Simulation summary

hexagonal CeSn (P6_3/mmc, No. 194) was studied in r2SCAN meta-GGA, where its computed bandgap equals 0.00 eV.
The (10-10) surface of MoPt5 (P-62m) (16.6 Å film) was studied in HSE06 hybrid DFT, where its computed bandgap equals 0.00 eV.
Within rev-vdW-DF2, InAl2As3 (Pmn21) is found to have a computed bandgap of 0.80 eV.
trigonal RbLiHgF6(11-20) surface (P312, No. 149) (10.8 Å thick film) was studied in HSE12s+SOC, where its computed bandgap equals 0.81 eV.
cubic LiTaIrAl(110) surface (F-43m, No. 216) (6.5 Å thick film) was studied in HISS, where its computed bandgap equals 0.00 eV.
Within DFT (PBEsol), hexagonal SrZnOTe (P6_3mc, No. 186) is found to have a computed bandgap of 1.89 eV.
monoclinic HfTi2MoN4 (P2/m, No. 10) was studied in DFT (PBEsol), where its computed bandgap equals 0.00 eV.
Within LDA+U, Y2Ni2O5 (P42/m) is found to have a computed bandgap of 2.41 eV.